Relaxed structures from a DFT study of the reaction O-SiH3* + HCOOH → O-SiH2(O2CH)* + H2 (co-reactant's ligand exchange; following O-H* + SiH3(NiPr2) → O-SiH3* + HNiPr2; the grafted Si is bonded to one O of the surface) on α-cristobalite SiO2(101) with 4.9 single silanols per nm²

They can include metastable forms, forms that only their symmetry keeps from distorting, and reference structures, such as a clean host or a free molecule. Many lattices were held, and may come from another functional. Learned potentials proposed many of the starting structures, and made any amorphous part.

A slab (1 C, 20 H, 66 O and 33 Si atoms), relaxed in r2SCAN+rVV10 with the first 40 atoms held:
120
Lattice="12.8567 0 0 -2.0524 12.6918 0 0 0 25" pbc="T T F"
H 7.08 2.814 6
H 3.353 5.987 6
H -0.375 9.16 6
H 8.755 12.333 6
H 1.73 0.184 6.474
H 10.859 3.357 6.474
H 7.132 6.53 6.474
H 3.405 9.703 6.474
O 5.86 1.102 7.332
O 2.133 4.275 7.332
O 11.262 7.448 7.332
O 7.535 10.621 7.332
Si 6.589 2.542 7.355
Si 2.862 5.715 7.355
Si -0.866 8.888 7.355
Si 8.264 12.061 7.355
Si 2.254 0.295 7.843
O 9.267 0.518 7.774
Si 11.383 3.467 7.843
O 5.539 3.691 7.774
Si 7.656 6.64 7.843
O 1.812 6.864 7.774
Si 3.929 9.813 7.843
O 10.941 10.037 7.774
O 0 2.816 7.898
O 9.129 5.989 7.898
O 5.402 9.162 7.898
O 1.675 12.335 7.898
Si 5.232 0.017 8.345
O 2.383 1.84 8.29
Si 1.505 3.19 8.345
O 11.512 5.013 8.29
Si 10.634 6.363 8.345
O 7.785 8.186 8.29
Si 6.907 9.536 8.345
O 4.058 11.358 8.29
O 7.806 2.577 8.414
O 4.078 5.75 8.414
O 0.351 8.923 8.414
O 9.481 12.096 8.414
Si 9.109 1.722 8.846
Si 5.379 4.892 8.849
Si 10.776 11.238 8.847
O 10.41 2.678 8.865
O 6.68 5.85 8.865
Si 1.651 8.062 8.858
O 2.951 9.023 8.864
O -0.773 12.188 8.868
O 5.25 0.63 9.844
O 1.534 3.829 9.826
O 10.668 7.023 9.815
O 6.907 10.175 9.83
O 8.938 1.147 10.345
O 5.206 4.284 10.335
O 1.474 7.468 10.349
O 10.519 10.666 10.335
O 0.123 2.141 11.248
O 9.186 5.368 11.199
Si 9.986 6.776 11.249
Si 4.588 0.414 11.3
Si 0.873 3.579 11.271
O 5.437 8.567 11.295
Si 6.25 9.963 11.288
O 1.721 11.71 11.301
O 3.605 1.653 11.631
O -0.167 4.768 11.604
O 8.968 7.983 11.583
O 5.271 11.201 11.638
Si 9.445 1.398 11.861
Si 5.698 4.541 11.857
Si 1.938 7.689 11.893
Si 11.045 10.836 11.854
O -0.352 10.169 11.989
O 10.899 0.754 12.123
O 7.165 3.919 12.129
O 3.407 7.073 12.149
O 9.577 2.967 12.21
O 5.818 6.116 12.163
O 2.044 9.265 12.221
Si 8.709 4.323 12.348
Si 1.164 10.605 12.349
O -1.647 12.394 12.262
O 5.742 0.417 12.441
Si 12.454 1.096 12.377
O 2.032 3.618 12.401
O 11.137 6.771 12.384
Si 4.952 7.463 12.388
O 7.428 9.973 12.4
Si -0.396 5.908 12.739
Si 8.736 9.087 12.746
O 8.375 0.666 12.826
Si 3.375 2.795 12.76
O 4.646 3.791 12.832
O 0.874 6.898 12.821
O 10.014 10.076 12.843
Si 5.069 12.34 12.77
O -0.183 1.764 13.847
O 8.947 5.005 13.81
O 1.249 11.262 13.82
O 5.178 8.027 13.891
H 9.861 4.977 14.134
H 0.698 1.656 14.233
O 3.053 2.13 14.212
O -0.768 5.188 14.155
H 6.093 8.149 14.18
O 8.384 8.354 14.156
H -0.352 4.338 14.342
H 8.737 7.467 14.297
O 4.91 11.697 14.265
H 3.714 1.541 14.588
H 5.729 11.633 14.766
O 2.319 8.727 15.194
H 4.004 10.383 15.326
Si 0.481 11.107 15.268
H -0.3 9.856 15.351
H -0.449 12.262 15.39
C 3.221 8.787 15.991
O 4.111 9.77 16.085
H 1.48 11.212 16.353
H 3.413 8.03 16.766

A slab (1 C, 20 H, 66 O and 33 Si atoms), relaxed in r2SCAN+rVV10 with the first 40 atoms held:
120
Lattice="12.8567 0 0 -2.0524 12.6918 0 0 0 25" pbc="T T F"
H 7.08 2.814 6
H 3.353 5.987 6
H -0.375 9.16 6
H 8.755 12.333 6
H 1.73 0.184 6.474
H 10.859 3.357 6.474
H 7.132 6.53 6.474
H 3.405 9.703 6.474
O 5.86 1.102 7.332
O 2.133 4.275 7.332
O 11.262 7.448 7.332
O 7.535 10.621 7.332
Si 6.589 2.542 7.355
Si 2.862 5.715 7.355
Si -0.866 8.888 7.355
Si 8.264 12.061 7.355
Si 2.254 0.295 7.843
O 9.267 0.518 7.774
Si 11.383 3.467 7.843
O 5.539 3.691 7.774
Si 7.656 6.64 7.843
O 1.812 6.864 7.774
Si 3.929 9.813 7.843
O 10.941 10.037 7.774
O 0 2.816 7.898
O 9.129 5.989 7.898
O 5.402 9.162 7.898
O 1.675 12.335 7.898
Si 5.232 0.017 8.345
O 2.383 1.84 8.29
Si 1.505 3.19 8.345
O 11.512 5.013 8.29
Si 10.634 6.363 8.345
O 7.785 8.186 8.29
Si 6.907 9.536 8.345
O 4.058 11.358 8.29
O 7.806 2.577 8.414
O 4.078 5.75 8.414
O 0.351 8.923 8.414
O 9.481 12.096 8.414
Si 5.38 4.892 8.848
Si 9.107 1.72 8.853
O 10.409 2.676 8.864
O 6.68 5.85 8.865
Si 1.65 8.063 8.852
O 2.951 9.022 8.867
Si 10.778 11.238 8.851
O -0.772 12.19 8.868
O 5.23 0.648 9.828
O 1.543 3.832 9.825
O 10.675 7.016 9.817
O 6.897 10.185 9.828
O 5.203 4.29 10.337
O 1.458 7.47 10.343
O 10.559 10.666 10.346
O 8.93 1.15 10.353
O 0.133 2.132 11.232
O 9.218 5.342 11.206
Si 4.613 0.44 11.301
Si 0.881 3.568 11.266
Si 10.002 6.759 11.254
O 5.459 8.556 11.284
Si 6.26 9.965 11.295
O 1.78 11.712 11.353
O 3.591 1.649 11.632
O -0.161 4.757 11.599
O 8.981 7.961 11.589
O 5.269 11.175 11.69
Si 9.437 1.37 11.878
Si 5.706 4.534 11.857
Si 1.948 7.663 11.876
Si 11.075 10.841 11.87
O -0.308 10.205 12.034
O 10.907 0.744 12.103
O 7.172 3.911 12.113
O 3.42 7.044 12.102
O 9.572 2.94 12.241
O 5.834 6.108 12.176
O 2.067 9.229 12.254
O -1.638 12.399 12.279
O 5.809 0.521 12.376
Si 12.454 1.098 12.368
O 2.03 3.609 12.407
Si 8.716 4.303 12.352
O 11.162 6.766 12.383
Si 4.959 7.453 12.364
O 7.454 9.961 12.388
Si 1.22 10.594 12.378
Si -0.382 5.89 12.74
Si 8.757 9.075 12.746
Si 3.379 2.792 12.762
O 4.65 3.788 12.831
O 0.898 6.876 12.827
O 10.044 10.054 12.84
Si 5.051 12.336 12.81
O 8.401 0.613 12.853
O -0.19 1.791 13.83
O 8.932 5.004 13.81
O 5.124 8.03 13.873
O 1.371 11.182 13.876
H 0.698 1.716 14.204
O 3.066 2.133 14.22
H 9.835 4.959 14.16
O -0.736 5.172 14.16
H 6.023 8.177 14.197
O 8.405 8.344 14.157
H -0.37 4.293 14.312
H 8.721 7.44 14.282
O 4.649 11.789 14.263
H 3.776 1.647 14.651
H 5.063 11.125 14.826
Si 1.675 10.909 15.444
O 2.424 9.42 15.609
C 3.649 9.093 16.038
H 2.483 12.006 15.996
H 3.727 8.006 16.169
H 0.394 10.746 16.153
O 4.546 9.863 16.263
H 2.677 10.484 18.508
H 1.953 10.346 18.617

A slab (1 C, 20 H, 66 O and 33 Si atoms), relaxed in r2SCAN+rVV10 with the first 40 atoms held:
120
Lattice="12.8567 0 0 -2.0524 12.6918 0 0 0 25" pbc="T T F"
H 7.08 2.814 6
H 3.353 5.987 6
H -0.375 9.16 6
H 8.755 12.333 6
H 1.73 0.184 6.474
H 10.859 3.357 6.474
H 7.132 6.53 6.474
H 3.405 9.703 6.474
O 5.86 1.102 7.332
O 2.133 4.275 7.332
O 11.262 7.448 7.332
O 7.535 10.621 7.332
Si 6.589 2.542 7.355
Si 2.862 5.715 7.355
Si -0.866 8.888 7.355
Si 8.264 12.061 7.355
Si 2.254 0.295 7.843
O 9.267 0.518 7.774
Si 11.383 3.467 7.843
O 5.539 3.691 7.774
Si 7.656 6.64 7.843
O 1.812 6.864 7.774
Si 3.929 9.813 7.843
O 10.941 10.037 7.774
O 0 2.816 7.898
O 9.129 5.989 7.898
O 5.402 9.162 7.898
O 1.675 12.335 7.898
Si 5.232 0.017 8.345
O 2.383 1.84 8.29
Si 1.505 3.19 8.345
O 11.512 5.013 8.29
Si 10.634 6.363 8.345
O 7.785 8.186 8.29
Si 6.907 9.536 8.345
O 4.058 11.358 8.29
O 7.806 2.577 8.414
O 4.078 5.75 8.414
O 0.351 8.923 8.414
O 9.481 12.096 8.414
Si 10.775 11.238 8.849
Si 9.109 1.72 8.854
O 10.409 2.677 8.865
Si 5.379 4.893 8.856
O 6.682 5.848 8.865
Si 1.65 8.065 8.853
O 2.954 9.021 8.867
O -0.772 12.186 8.869
O 5.225 0.626 9.847
O 1.529 3.841 9.815
O 10.674 7.011 9.819
O 6.948 10.179 9.82
O 10.515 10.664 10.335
O 8.943 1.15 10.358
O 5.195 4.337 10.364
O 1.453 7.489 10.35
O 0.156 2.11 11.233
O 9.233 5.312 11.205
O 5.483 8.493 11.199
Si 4.607 0.396 11.325
Si 0.883 3.56 11.26
Si 10.004 6.737 11.254
Si 6.278 9.905 11.254
O 1.751 11.679 11.328
O -0.177 4.734 11.601
O 8.966 7.924 11.594
O 5.255 11.106 11.593
O 3.618 1.615 11.701
Si 9.44 1.358 11.889
Si 5.681 4.544 11.899
Si 1.927 7.677 11.888
Si 11.04 10.818 11.855
O -0.351 10.155 11.973
O 10.915 0.758 12.137
O 7.157 3.934 12.13
O 3.411 7.084 12.111
O 9.533 2.92 12.287
O 5.798 6.11 12.292
O 2.026 9.235 12.303
O -1.651 12.368 12.283
O 5.808 0.385 12.412
Si 12.475 1.089 12.383
O 2.054 3.63 12.364
Si 8.705 4.302 12.366
O 11.16 6.752 12.385
Si 4.95 7.481 12.356
O 7.428 9.912 12.388
Si 1.153 10.594 12.37
Si -0.387 5.869 12.741
Si 8.741 9.039 12.75
Si 5.09 12.236 12.739
O 8.394 0.559 12.829
Si 3.359 2.779 12.808
O 0.893 6.855 12.826
O 10.015 10.034 12.834
O 4.645 3.766 12.862
O -0.129 1.78 13.836
O 8.934 5.026 13.812
O 5.143 8.231 13.798
O 1.23 11.233 13.843
H 0.787 1.768 14.159
O 2.943 2.187 14.249
H 9.84 4.979 14.154
O -0.749 5.157 14.162
H 6.042 8.201 14.159
O 8.395 8.304 14.161
H 4.849 10.513 14.156
O 4.973 11.474 14.188
H -0.369 4.286 14.328
H 8.693 7.39 14.263
H 3.601 1.691 14.782
H -0.481 10.089 15.346
Si 0.58 11.126 15.345
O 4.84 0.776 15.485
H 4.739 12.215 15.669
H -0.009 12.429 15.721
H 1.639 10.752 16.31
C 5.591 0.759 16.442
O 6.677 0.029 16.523
H 5.435 1.358 17.35

A slab (1 C, 20 H, 66 O and 33 Si atoms), relaxed in r2SCAN+rVV10 with the first 40 atoms held:
120
Lattice="12.8567 0 0 -2.0524 12.6918 0 0 0 25" pbc="T T F"
H 7.08 2.814 6
H 3.353 5.987 6
H -0.375 9.16 6
H 8.755 12.333 6
H 1.73 0.184 6.474
H 10.859 3.357 6.474
H 7.132 6.53 6.474
H 3.405 9.703 6.474
O 5.86 1.102 7.332
O 2.133 4.275 7.332
O 11.262 7.448 7.332
O 7.535 10.621 7.332
Si 6.589 2.542 7.355
Si 2.862 5.715 7.355
Si -0.866 8.888 7.355
Si 8.264 12.061 7.355
Si 2.254 0.295 7.843
O 9.267 0.518 7.774
Si 11.383 3.467 7.843
O 5.539 3.691 7.774
Si 7.656 6.64 7.843
O 1.812 6.864 7.774
Si 3.929 9.813 7.843
O 10.941 10.037 7.774
O 0 2.816 7.898
O 9.129 5.989 7.898
O 5.402 9.162 7.898
O 1.675 12.335 7.898
Si 5.232 0.017 8.345
O 2.383 1.84 8.29
Si 1.505 3.19 8.345
O 11.512 5.013 8.29
Si 10.634 6.363 8.345
O 7.785 8.186 8.29
Si 6.907 9.536 8.345
O 4.058 11.358 8.29
O 7.806 2.577 8.414
O 4.078 5.75 8.414
O 0.351 8.923 8.414
O 9.481 12.096 8.414
Si 10.775 11.238 8.848
Si 9.109 1.72 8.854
O 10.409 2.678 8.866
Si 5.379 4.893 8.857
O 6.682 5.848 8.865
Si 1.65 8.065 8.853
O 2.954 9.021 8.867
O -0.772 12.186 8.869
O 5.226 0.626 9.847
O 1.525 3.84 9.816
O 10.674 7.012 9.819
O 6.947 10.179 9.821
O 10.513 10.661 10.333
O 8.946 1.15 10.358
O 5.196 4.336 10.364
O 1.455 7.49 10.351
O 0.155 2.109 11.238
O 9.234 5.311 11.202
O 5.487 8.49 11.201
Si 4.608 0.394 11.325
Si 0.882 3.559 11.263
Si 10.003 6.736 11.253
Si 6.279 9.903 11.255
O 1.754 11.676 11.326
O -0.177 4.732 11.61
O 8.965 7.924 11.593
O 5.257 11.104 11.598
O 3.618 1.61 11.703
Si 9.442 1.358 11.889
Si 5.683 4.54 11.899
Si 1.93 7.676 11.888
Si 11.041 10.814 11.852
O -0.35 10.15 11.968
O 10.917 0.755 12.139
O 7.16 3.931 12.127
O 3.413 7.083 12.113
O 9.537 2.92 12.285
O 5.8 6.106 12.294
O 2.029 9.235 12.306
O -1.648 12.364 12.279
O 5.808 0.382 12.413
Si 12.476 1.084 12.385
O 2.056 3.629 12.363
Si 8.708 4.301 12.363
O 11.16 6.753 12.384
Si 4.953 7.478 12.358
O 7.431 9.913 12.388
Si 1.153 10.591 12.366
Si -0.387 5.873 12.743
Si 8.742 9.038 12.75
Si 5.091 12.236 12.742
O 8.394 0.56 12.829
Si 3.361 2.777 12.808
O 0.895 6.856 12.825
O 10.018 10.031 12.834
O 4.65 3.759 12.861
O -0.128 1.766 13.842
O 8.937 5.027 13.809
O 5.148 8.225 13.8
O 1.222 11.229 13.842
H 0.79 1.757 14.163
O 2.941 2.187 14.25
H 9.842 4.974 14.155
O -0.75 5.173 14.17
H 6.046 8.189 14.162
O 8.395 8.303 14.16
H 4.852 10.517 14.162
O 4.977 11.477 14.193
H 8.701 7.392 14.264
H -0.35 4.315 14.356
H 3.595 1.682 14.78
H -0.551 10.116 15.297
Si 0.514 11.149 15.319
O 4.821 0.757 15.482
H 4.719 12.197 15.682
H -0.083 12.46 15.653
H 1.534 10.786 16.328
C 5.537 0.702 16.463
O 4.574 12.669 16.551
H 5.343 1.259 17.391

A slab (1 C, 20 H, 66 O and 33 Si atoms), relaxed in r2SCAN+rVV10 with the first 40 atoms held:
120
Lattice="12.8567 0 0 -2.0524 12.6918 0 0 0 25" pbc="T T F"
H 7.08 2.814 6
H 3.353 5.987 6
H -0.375 9.16 6
H 8.755 12.333 6
H 1.73 0.184 6.474
H 10.859 3.357 6.474
H 7.132 6.53 6.474
H 3.405 9.703 6.474
O 5.86 1.102 7.332
O 2.133 4.275 7.332
O 11.262 7.448 7.332
O 7.535 10.621 7.332
Si 6.589 2.542 7.355
Si 2.862 5.715 7.355
Si -0.866 8.888 7.355
Si 8.264 12.061 7.355
Si 2.254 0.295 7.843
O 9.267 0.518 7.774
Si 11.383 3.467 7.843
O 5.539 3.691 7.774
Si 7.656 6.64 7.843
O 1.812 6.864 7.774
Si 3.929 9.813 7.843
O 10.941 10.037 7.774
O 0 2.816 7.898
O 9.129 5.989 7.898
O 5.402 9.162 7.898
O 1.675 12.335 7.898
Si 5.232 0.017 8.345
O 2.383 1.84 8.29
Si 1.505 3.19 8.345
O 11.512 5.013 8.29
Si 10.634 6.363 8.345
O 7.785 8.186 8.29
Si 6.907 9.536 8.345
O 4.058 11.358 8.29
O 7.806 2.577 8.414
O 4.078 5.75 8.414
O 0.351 8.923 8.414
O 9.481 12.096 8.414
Si 1.644 8.064 8.85
Si 10.777 11.239 8.846
Si 9.107 1.72 8.854
O 10.41 2.674 8.866
Si 5.379 4.898 8.861
O 6.686 5.845 8.864
O 2.953 9.014 8.869
O -0.772 12.189 8.867
O 1.543 3.827 9.824
O 10.673 7.006 9.82
O 6.976 10.141 9.837
O 5.253 0.615 9.852
O 1.376 7.486 10.333
O 10.536 10.666 10.332
O 8.922 1.153 10.358
O 5.191 4.387 10.387
O 0.124 2.103 11.207
O 9.257 5.292 11.215
O 5.497 8.441 11.198
Si 4.618 0.341 11.311
Si 0.881 3.535 11.26
Si 10.015 6.725 11.259
Si 6.299 9.845 11.268
O 1.752 11.631 11.273
O -0.163 4.714 11.612
O 8.976 7.909 11.603
O 5.279 11.067 11.564
O 3.632 1.562 11.692
Si 9.413 1.34 11.892
Si 5.667 4.574 11.929
O 3.385 7.008 11.946
Si 1.907 7.636 11.852
Si 11.051 10.835 11.854
O -0.346 10.162 11.998
O 10.892 0.738 12.118
O 7.146 3.967 12.136
O 9.496 2.897 12.313
O 2.029 9.191 12.288
Si 1.175 10.559 12.345
O -1.642 12.39 12.269
O 5.782 0.289 12.442
Si 12.446 1.086 12.36
O 2.041 3.549 12.385
Si 8.7 4.3 12.379
O 5.746 6.118 12.419
O 11.18 6.742 12.379
Si 4.873 7.482 12.358
O 7.419 9.828 12.437
Si -0.382 5.849 12.749
Si 5.099 12.167 12.734
O 8.378 0.518 12.828
Si 3.376 2.731 12.785
O 0.906 6.824 12.833
Si 8.788 9.018 12.775
O 10.007 10.078 12.819
O 4.64 3.732 12.854
O 4.804 8.342 13.721
O -0.185 1.796 13.812
O 8.916 5.031 13.822
O 1.296 11.227 13.804
H 4.694 10.448 14.083
H 0.713 1.743 14.169
O 3.006 2.102 14.241
H 9.823 5.032 14.163
O -0.751 5.134 14.165
H 8.543 7.341 14.229
O 8.699 8.294 14.219
O 5.014 11.366 14.164
H -0.422 4.237 14.303
H 5.399 8.329 14.503
H 3.646 1.529 14.678
H 6.457 10.984 15.104
Si 1.688 11.227 15.388
H 2.69 10.18 15.685
O 7.237 10.758 15.673
H 2.26 12.562 15.707
O 6.209 8.763 15.924
C 7.118 9.537 16.151
H 0.469 11.021 16.199
H 7.955 9.294 16.817

A slab (1 C, 20 H, 66 O and 33 Si atoms), relaxed in r2SCAN+rVV10 with the first 40 atoms held:
120
Lattice="12.8567 0 0 -2.0524 12.6918 0 0 0 25" pbc="T T F"
H 7.08 2.814 6
H 3.353 5.987 6
H -0.375 9.16 6
H 8.755 12.333 6
H 1.73 0.184 6.474
H 10.859 3.357 6.474
H 7.132 6.53 6.474
H 3.405 9.703 6.474
O 5.86 1.102 7.332
O 2.133 4.275 7.332
O 11.262 7.448 7.332
O 7.535 10.621 7.332
Si 6.589 2.542 7.355
Si 2.862 5.715 7.355
Si -0.866 8.888 7.355
Si 8.264 12.061 7.355
Si 2.254 0.294 7.843
O 9.266 0.518 7.774
Si 11.383 3.467 7.843
O 5.539 3.691 7.774
Si 7.656 6.64 7.843
O 1.812 6.864 7.774
Si 3.929 9.813 7.843
O 10.942 10.037 7.774
O 0 2.816 7.898
O 9.129 5.989 7.898
O 5.402 9.162 7.898
O 1.675 12.335 7.898
Si 5.232 0.017 8.345
O 2.383 1.84 8.29
Si 1.505 3.19 8.345
O 11.512 5.013 8.29
Si 10.634 6.363 8.345
O 7.785 8.186 8.29
Si 6.907 9.536 8.345
O 4.058 11.358 8.29
O 7.806 2.577 8.414
O 4.078 5.75 8.414
O 0.351 8.923 8.414
O 9.48 12.096 8.414
Si 9.108 1.721 8.846
Si 5.373 4.891 8.846
O 10.409 2.678 8.867
O 6.681 5.843 8.868
Si 1.654 8.064 8.852
O 2.953 9.026 8.866
Si 10.778 11.238 8.851
O -0.772 12.189 8.868
O 5.255 0.655 9.828
O 1.532 3.843 9.82
O 10.683 6.978 9.836
O 6.906 10.185 9.831
O 8.934 1.132 10.338
O 5.14 4.288 10.325
O 1.498 7.471 10.346
O 10.555 10.657 10.341
Si 4.642 0.41 11.296
O 0.209 2.128 11.275
Si 0.927 3.579 11.29
O 9.278 5.321 11.317
Si 10.073 6.728 11.306
O 5.587 8.457 11.275
Si 6.321 9.896 11.306
O 1.824 11.679 11.301
O 9.052 7.934 11.639
O 3.621 1.598 11.674
O -0.118 4.75 11.667
Si 9.495 1.328 11.845
Si 5.733 4.456 11.818
Si -1.732 10.824 11.847
O 5.272 11.046 11.757
O 7.196 3.782 11.912
Si 2.024 7.667 11.867
O 10.967 0.7 12.022
O -0.262 10.163 11.951
O 3.497 7.043 12.084
O 5.888 6.012 12.212
O 2.139 9.234 12.245
O 9.596 2.882 12.26
Si 8.694 4.222 12.347
Si 1.251 10.577 12.336
O -1.57 12.379 12.254
O 5.854 0.452 12.371
Si 12.5 1.065 12.365
O 2.126 3.633 12.373
O 11.243 6.747 12.419
Si 5.046 7.385 12.372
O 7.524 9.944 12.389
O 8.481 0.518 12.807
Si 3.414 2.76 12.787
Si -0.279 5.902 12.806
O 0.985 6.905 12.836
Si 8.83 9.07 12.768
Si 5.11 12.292 12.771
O 4.741 3.693 12.851
O 10.116 10.048 12.85
O 8.755 4.871 13.835
O 1.35 11.197 13.822
O -0.248 1.7 13.856
O 5.25 7.985 13.868
H 0.638 1.81 14.224
O 3.057 2.146 14.246
H 6.166 8.029 14.176
O 8.464 8.379 14.198
O -0.393 5.272 14.289
O 4.777 11.843 14.316
H 11.897 4.503 14.405
H 8.905 7.548 14.409
H 8.38 4.275 14.51
H 3.753 1.658 14.709
H 5.382 11.237 14.753
H 6.204 0.672 15.129
O 7.469 2.707 15.089
C 6.291 2.592 15.331
O 5.628 1.439 15.379
Si 1.544 10.705 15.377
H 5.615 3.431 15.546
H 2.625 9.697 15.472
H 0.276 10.126 15.877
H 1.893 11.899 16.179

A slab (1 C, 18 H, 66 O and 33 Si atoms), relaxed in r2SCAN+rVV10 with the first 40 atoms held:
118
Lattice="12.8567 0 0 -2.0524 12.6918 0 0 0 25" pbc="T T F"
H 7.08 2.814 6
H 3.353 5.987 6
H -0.375 9.16 6
H 8.755 12.333 6
H 1.73 0.184 6.474
H 10.859 3.357 6.474
H 7.132 6.53 6.474
H 3.405 9.703 6.474
O 5.86 1.102 7.332
O 2.133 4.275 7.332
O 11.262 7.448 7.332
O 7.535 10.621 7.332
Si 6.589 2.542 7.355
Si 2.862 5.715 7.355
Si -0.866 8.888 7.355
Si 8.264 12.061 7.355
Si 2.254 0.295 7.843
O 9.267 0.518 7.774
Si 11.383 3.467 7.843
O 5.539 3.691 7.774
Si 7.656 6.64 7.843
O 1.812 6.864 7.774
Si 3.929 9.813 7.843
O 10.941 10.037 7.774
O 0 2.816 7.898
O 9.129 5.989 7.898
O 5.402 9.162 7.898
O 1.675 12.335 7.898
Si 5.232 0.017 8.345
O 2.383 1.84 8.29
Si 1.505 3.19 8.345
O 11.512 5.013 8.29
Si 10.634 6.363 8.345
O 7.785 8.186 8.29
Si 6.907 9.536 8.345
O 4.058 11.358 8.29
O 7.806 2.577 8.414
O 4.078 5.75 8.414
O 0.351 8.923 8.414
O 9.481 12.096 8.414
Si 5.381 4.894 8.85
Si 9.102 1.719 8.852
O 10.409 2.67 8.866
O 6.682 5.851 8.864
Si 1.651 8.065 8.853
O 2.953 9.021 8.867
Si 10.777 11.239 8.851
O -0.772 12.189 8.868
O 5.234 0.645 9.836
O 1.542 3.799 9.838
O 10.676 7.005 9.823
O 6.948 10.182 9.82
O 8.866 1.15 10.344
O 5.207 4.327 10.35
O 10.55 10.674 10.35
O 1.459 7.485 10.351
O 9.266 5.284 11.213
O 5.477 8.503 11.196
Si 4.597 0.408 11.3
O 0.087 2.127 11.265
Si 0.891 3.536 11.289
Si 10.018 6.719 11.261
Si 6.272 9.914 11.253
O 1.742 11.685 11.268
O -0.132 4.75 11.605
O 8.973 7.902 11.605
O 5.252 11.112 11.597
O 3.592 1.613 11.676
Si 9.384 1.318 11.868
Si 5.698 4.547 11.879
Si 1.941 7.676 11.886
Si 11.04 10.839 11.881
O 10.854 0.673 12.011
O 7.168 3.929 12.118
O 3.423 7.084 12.118
O -0.34 10.209 12.054
O 9.528 2.875 12.285
O 5.824 6.115 12.257
Si 4.967 7.478 12.35
O 2.039 9.242 12.28
Si 1.193 10.611 12.343
O -1.696 12.389 12.333
O 5.775 0.393 12.405
Si 12.374 1.083 12.369
O 2.037 3.555 12.426
Si 8.721 4.271 12.365
O 11.178 6.747 12.39
O 7.429 9.902 12.385
Si -0.363 5.872 12.749
Si 8.741 9.028 12.745
O 8.358 0.531 12.84
Si 3.401 2.76 12.819
O 4.642 3.794 12.828
O 0.905 6.876 12.839
O 10.016 10.025 12.839
Si 5.037 12.22 12.763
O 12.509 1.802 13.821
O 8.952 4.989 13.814
O 5.18 8.201 13.801
O 1.362 11.276 13.805
H 9.858 4.941 14.155
O -0.714 5.146 14.165
H 6.08 8.149 14.155
O 8.399 8.302 14.164
H 4.966 10.526 14.211
O 4.768 11.472 14.182
O 3.325 2.161 14.309
H -0.354 4.259 14.297
H 8.698 7.389 14.267
H 0.113 1.298 14.515
H 2.653 1.512 14.56
Si 1.821 11.362 15.346
O 1.403 0.342 15.395
H 2.424 12.657 15.671
H 2.572 10.181 15.79
C -0.648 12.034 16.091
O 0.372 11.224 16.251
H -1.53 11.715 16.663

A slab (1 C, 18 H, 66 O and 33 Si atoms), relaxed in r2SCAN+rVV10 with the first 40 atoms held:
118
Lattice="12.8567 0 0 -2.0524 12.6918 0 0 0 25" pbc="T T F"
H 7.08 2.814 6
H 3.353 5.987 6
H -0.375 9.16 6
H 8.755 12.333 6
H 1.73 0.184 6.474
H 10.859 3.357 6.474
H 7.132 6.53 6.474
H 3.405 9.703 6.474
O 5.86 1.102 7.332
O 2.133 4.275 7.332
O 11.262 7.448 7.332
O 7.535 10.621 7.332
Si 6.589 2.542 7.355
Si 2.862 5.715 7.355
Si -0.866 8.888 7.355
Si 8.264 12.061 7.355
Si 2.254 0.295 7.843
O 9.267 0.518 7.774
Si 11.383 3.467 7.843
O 5.539 3.691 7.774
Si 7.656 6.64 7.843
O 1.812 6.864 7.774
Si 3.929 9.813 7.843
O 10.941 10.037 7.774
O 0 2.816 7.898
O 9.129 5.989 7.898
O 5.402 9.162 7.898
O 1.675 12.335 7.898
Si 5.232 0.017 8.345
O 2.383 1.84 8.29
Si 1.505 3.19 8.345
O 11.512 5.013 8.29
Si 10.634 6.363 8.345
O 7.785 8.186 8.29
Si 6.907 9.536 8.345
O 4.058 11.358 8.29
O 7.806 2.577 8.414
O 4.078 5.75 8.414
O 0.351 8.923 8.414
O 9.481 12.096 8.414
Si 10.774 11.238 8.848
Si 9.109 1.72 8.854
O 10.409 2.677 8.864
Si 5.379 4.893 8.855
O 6.682 5.848 8.865
Si 1.651 8.066 8.853
O 2.954 9.021 8.867
O -0.772 12.185 8.869
O 5.236 0.625 9.845
O 1.531 3.836 9.819
O 10.673 7.011 9.819
O 6.94 10.179 9.821
O 10.514 10.661 10.334
O 8.941 1.153 10.358
O 5.191 4.333 10.361
O 1.454 7.497 10.355
O 0.133 2.117 11.23
O 9.219 5.321 11.203
O 5.468 8.51 11.214
Si 4.607 0.401 11.317
Si 0.875 3.559 11.26
Si 9.996 6.741 11.252
Si 6.265 9.922 11.257
O 1.741 11.686 11.315
O -0.175 4.742 11.597
O 8.965 7.935 11.587
O 5.254 11.132 11.594
O 3.613 1.623 11.668
Si 9.421 1.364 11.894
Si 5.673 4.546 11.896
Si 1.922 7.681 11.895
Si 11.028 10.826 11.856
O -0.36 10.168 11.985
O 10.897 0.761 12.148
O 7.148 3.937 12.131
O 3.404 7.093 12.127
O 9.527 2.929 12.282
O 5.79 6.113 12.28
O 2.014 9.242 12.317
O -1.666 12.378 12.276
O 5.782 0.388 12.427
Si 12.455 1.096 12.381
O 2.037 3.612 12.377
Si 8.695 4.308 12.364
O 11.152 6.753 12.385
Si 4.947 7.486 12.365
O 7.422 9.922 12.387
Si 1.148 10.602 12.354
Si -0.394 5.872 12.739
Si 8.732 9.045 12.746
O 8.37 0.578 12.832
Si 3.358 2.77 12.793
O 0.883 6.863 12.829
O 10.008 10.04 12.838
Si 5.073 12.24 12.767
O 4.631 3.769 12.854
O -0.139 1.785 13.835
O 8.925 5.037 13.809
O 5.147 8.214 13.815
O 1.22 11.265 13.828
H 0.781 1.777 14.145
O 2.959 2.134 14.224
H 9.828 4.982 14.157
O -0.752 5.154 14.158
H 8.676 7.383 14.245
H 6.05 8.193 14.168
O 8.389 8.302 14.154
H 4.878 10.533 14.191
O 4.924 11.498 14.203
H -0.381 4.277 14.315
H 3.617 1.626 14.737
Si 1.026 11.132 15.426
O 4.855 0.798 15.658
H 0.613 9.775 15.814
H 0.113 12.181 15.91
O 2.522 11.314 16.174
C 3.196 12.463 16.159
H 4.156 12.377 16.679
